{"compound": "NaLiS₂", "space_group": "P6̄m2, No. 187", "method": "HSE06", "formation energy [eV per atom]": -0.85}
{"compound": "TiCo₄Cu₃", "space_group": "I4/mmm, No. 139", "method": "r²SCAN", "remark": "doubtful", "formation energy [eV per atom]": 0.00}
{"compound": "V3Al", "space_group": "Pm-3n", "method": "MACE-MPA-0 (machine-learned potential)", "formation energy [eV per atom]": -0.15}
{"compound": "Sc3Ru2Au", "space_group": "Cmmm", "method": "PBEsol", "formation energy [eV per atom]": -0.68}
{"compound": "Ba₅SrB₂P₂O₆", "space_group": "P6̄m2, No. 187", "method": "r2SCAN+D3(BJ)", "formation energy [eV per atom]": -2.54}
{"compound": "Nb₂Cr₃Co", "space_group": "R3̄m, No. 166", "method": "HSE06", "formation energy [eV per atom]": 0.66}
{"compound": "AuAlS2", "space_group": "R-3m", "method": "PET-OMAD-S (machine-learned potential)", "formation energy [eV per atom]": -0.74}
{"compound": "Mg2Zn4TeSSe4", "space_group": "C2/m", "method": "r²SCAN", "formation energy [eV per atom]": -0.77}